First-principles data

DFT (r2SCAN) gives CuAuAgIn [I-4m2] (in the unit cell of PdAuAgIn) a density of states within about 0.2 eV of the Fermi level of 0.276 states/eV per atom and a mean Fermi velocity of 13.29 10⁵ m/s.
hybrid DFT (HSE06) gives Ru4As6BiP [Cm] a mean electron mass of 0.61 electron masses.
DFT-PBEsol predicts that ZnO [P4_2/mmc] has a density of states within about 0.2 eV of the Fermi level of 0.054 states/eV per atom.
hybrid DFT (HSE06) predicts that TaNi2Ag [P4/mmm] has an energy of formation of 0.02 eV per atom.
DFT (LDA) gives FeCo4Ge3 [P4/mmm] a net moment of 0.77 μB per atom.
DFT (LDA) predicts that Cs2LiAlCl6 [Fm-3m] has a mean electron mass of 0.52 electron masses.
hybrid DFT (HSE06) gives CdZn2O3 [P6_3mc] a theoretical smallest direct gap of 1.651 eV.
optB88-vdW gives ScSO [Cm] (remark: doubtful: the cell and its end members may not have kept one structure) an energy of mixing from ScO2 and ScS2 in the C2/m structure of 105.2 meV/atom.
PET-OMAD-S (machine-learned potential) gives GaAlB2N4 [R3m] (-1% equibiaxial strain in (0001)) a mean lattice thermal conductivity at 300 K of 51.95 W/(m K), a lattice thermal conductivity across the c axis at 300 K of 66.26 W/(m K) and a mean lattice thermal conductivity at 300 K with a single isotope of each element of 54.80 W/(m K).
PET-OMat-S (machine-learned potential) predicts that HfCoNiSi2 [I-4m2] has a shear modulus (Hill average) of 81.22 GPa, a Young's modulus (Hill average) of 211.6 GPa, an elastic constant C11 of 252.8 GPa, an elastic constant C12 of 124.3 GPa, an elastic constant C13 of 146.1 GPa and an elastic constant C33 of 275.7 GPa.
r²SCAN+rVV10 gives SrCuZn [P4/nmm] an energy of formation of -0.10 eV per atom.
DFT (r2SCAN) predicts that Zn6ZrO8 [Fm-3m] has a volume of 10.7 Å³ per atom.
MACE-MPA-0 (machine-learned potential) predicts that La2InCuSi2 [P-6m2] has a shear modulus (Hill average) of 40.36 GPa, a Young's modulus (Hill average) of 100.9 GPa, an elastic constant C11 of 140.5 GPa, an elastic constant C12 of 57.05 GPa, an elastic constant C13 of 40.36 GPa and an elastic constant C33 of 78.99 GPa.
DFT-PBEsol gives TiTaPtAl3 [Amm2] a bulk modulus of 161 GPa.
DFT (r2SCAN) gives GaAl3P2As2 [R3m] (remark: without LO-TO splitting) a top optical phonon of 450 cm⁻¹.
PET-MAD-S 1.6 (machine-learned potential) predicts that LaRuSi3 [I4mm] has a volume of 18.0 Å³ per atom.
AM05 predicts that V6Mo3MnCr2 [Cmmm] (+2.4% strain applied along the [010] axis) has a density of states within about 0.4 eV of the Fermi level of 0.791 states/eV per atom.
DFT (r2SCAN) gives Ta4Nb2C5N [Cm] a density of states within about 0.4 eV of the Fermi level of 0.656 states/eV per atom, a highest zone-centre vibration of the computed cell of 584.7 cm⁻¹ and an energy of mixing from Ta2NbN3 and Ta2NbC3 in the Amm2 structure of -4.486 meV/atom.
vdW-DF-C09 gives Ti3Ge [Pm-3m] a density of states within about 0.2 eV of the Fermi level of 1.290 states/eV per atom and a mean Fermi velocity of 2.379 10⁵ m/s.
hybrid DFT (HSE06) predicts that Y5P [C2/m] has a theoretical band gap of 0.00 eV.
hybrid DFT (HSE06) predicts that Ga4BSb5 [I-4m2] has a theoretical smallest direct gap of 0.503 eV.
DFT-PBEsol gives Zr4GaO2S [P-6m2] a bulk modulus of 167 GPa.
DFT (r2SCAN) predicts that BaZn2GeGa [I4mm] has an energy of formation of -0.43 eV per atom.
DFT (r2SCAN) predicts that TaWMoRh [P4mm] has a density of states within about 0.2 eV of the Fermi level of 0.880 states/eV per atom, a mean Fermi velocity of 3.492 10⁵ m/s, a Drude plasma energy (mean over directions) of 4.872 eV, a Drude plasma energy (in the basal plane) of 4.973 eV, a Drude plasma energy (along c) of 4.665 eV and a resistivity times mean free path, ρλ (mean over directions) of 9.117 10⁻¹⁶ Ω m².
DFT-PBEsol predicts that Sc2HfZrN2O4 [C2] has a bulk modulus of 193 GPa.
EAM (force field) predicts that WAg5 [R32] has a shear modulus (Hill average) of 36.19 GPa, a Young's modulus (Hill average) of 98.00 GPa, an elastic constant C11 of 164.2 GPa, an elastic constant C12 of 97.51 GPa, an elastic constant C13 of 69.87 GPa and an elastic constant C33 of 202.8 GPa.
DFT (LDA) gives Mg4CuSi [I422] a density of states within about 0.2 eV of the Fermi level of 0.352 states/eV per atom.
r²SCAN+D3(BJ) predicts that Ag2TeI6 [R-3] has a volume of 35.7 Å³ per atom.
DFT-PBEsol predicts that Pb2Zn2S3Se [R-3m] has a lowest optical phonon at the zone centre (negative if imaginary) of -91.40 cm⁻¹.
PET-OMat-S (machine-learned potential) predicts that RhCu2 [C2/m] has a shear modulus (Hill average) of 51.79 GPa, a Young's modulus (Hill average) of 141.0 GPa, a Poisson's ratio (Hill average) of 0.361, a longitudinal speed of sound in a polycrystal of 4.880 km/s, a transverse speed of sound in a polycrystal of 2.274 km/s and an elastic Debye temperature of 326.7 K.
HSE06+D3(BJ) predicts that Sn3SeS5 [R3] (-1.5% strain applied along the [11-20] axis) (remark: without LO-TO splitting) has a top optical phonon of 351 cm⁻¹.
PBEsol+U gives CaMg2VO4 [Cmmm] (remark: not the ground state) a net moment of 0.38 μB per atom.